Computed values

Calculations on Cr$_2$MoN$_6$W$_3$ in R3, No. 146 with PET-OMat-S (machine-learned potential) yield a polycrystalline shear modulus in the Voigt-Reuss-Hill approximation of 220.9 GPa, a Young's modulus (Voigt–Reuss–Hill average) of 547.5 GPa, an elastic stiffness constant C$_{11}$ of 553.3 GPa, an elastic stiffness constant C$_{12}$ of 211.6 GPa, an elastic stiffness constant C$_{13}$ of 217.2 GPa and an elastic stiffness constant C$_{33}$ of 791.5 GPa. Calculations on Fe$_2$InSb in P$\bar{6}$m2, No. 187 with MACE-MPA-0 (machine-learned potential) yield a polycrystalline shear modulus in the Voigt-Reuss-Hill approximation of 42.19 GPa, a Young's modulus (Voigt–Reuss–Hill average) of 109.1 GPa, an elastic stiffness constant C$_{11}$ of 162.0 GPa, an elastic stiffness constant C$_{12}$ of 85.57 GPa, an elastic stiffness constant C$_{13}$ of 40.32 GPa and an elastic stiffness constant C$_{33}$ of 145.2 GPa. Calculations on GeMgO$_4$Zn in Imma, No. 74 with MACE-MPA-0 (machine-learned potential) yield a polycrystalline shear modulus in the Voigt-Reuss-Hill approximation of 63.52 GPa, a Young's modulus (Voigt–Reuss–Hill average) of 166.2 GPa and a maximum phonon frequency at Γ (simulation cell) of 626.8 cm^-1. Calculations on C40 tantalum digermanide with PET-MAD-S 1.6 (machine-learned potential) yield a polycrystalline shear modulus in the Voigt-Reuss-Hill approximation of 114.7 GPa, a Young's modulus (Voigt–Reuss–Hill average) of 270.3 GPa, an elastic stiffness constant C$_{11}$ of 269.3 GPa, an elastic stiffness constant C$_{12}$ of 41.58 GPa, an elastic stiffness constant C$_{13}$ of 75.35 GPa and an elastic stiffness constant C$_{33}$ of 360.8 GPa. Calculations on Al$_4$GaN$_5$ in R3m, No. 160 with SevenNet-0+D3(BJ) (machine-learned potential) yield a polycrystalline shear modulus in the Voigt-Reuss-Hill approximation of 97.74 GPa, a Young's modulus (Voigt–Reuss–Hill average) of 252.9 GPa, an elastic stiffness constant C$_{11}$ of 373.6 GPa, an elastic stiffness constant C$_{12}$ of 137.5 GPa, an elastic stiffness constant C$_{13}$ of 101.9 GPa and an elastic stiffness constant C$_{33}$ of 408.1 GPa. With WC, we obtain for GaB3P4 in P-43m a polycrystalline shear modulus in the Voigt-Reuss-Hill approximation of 108.1 GPa, a Young's modulus (Voigt–Reuss–Hill average) of 257.6 GPa, an elastic stiffness constant C$_{11}$ of 256.9 GPa, an elastic stiffness constant C$_{12}$ of 80.61 GPa, an elastic stiffness constant C$_{44}$ of 123.8 GPa and a Poisson's ratio (Hill) of 0.192. Calculations on H$_4$Li$_3$Na in Pm$\bar{3}$m, No. 221 with GGA-PBEsol yield a polycrystalline shear modulus in the Voigt-Reuss-Hill approximation of 33.78 GPa, a Young's modulus (Voigt–Reuss–Hill average) of 75.85 GPa and a ΔH$_{mix}$ relative to LiH (Fm$\bar{3}$m) and NaH (Fm$\bar{3}$m) of 53.54 meV atom⁻¹. With MACE-MPA-0 (machine-learned potential), we obtain for Nb3Ni8 in C2/m a polycrystalline shear modulus in the Voigt-Reuss-Hill approximation of 92.97 GPa, a Young's modulus (Voigt–Reuss–Hill average) of 243.5 GPa and a maximum phonon frequency at Γ (simulation cell) of 238.1 cm^-1.